Simulation summary

Sr3In2P4 (Pnnm) was studied in r2SCAN + SOC (remark: The undoped crystal's own electrons and holes change the coefficient by 10 μV/K or more up to 10¹⁸ per cm³ at 900 K, and the second set's often at heavier doping and lower temperature too. Those values hang on the gap, and on giving electrons and holes the same relaxation time. r2SCAN usually makes a gap too narrow. HSE06 gives these bands a gap of 1.33 eV), where its undoped Seebeck coefficient (600 K) equals -302 μV/K and its undoped Seebeck coefficient (900 K) equals -222 μV/K.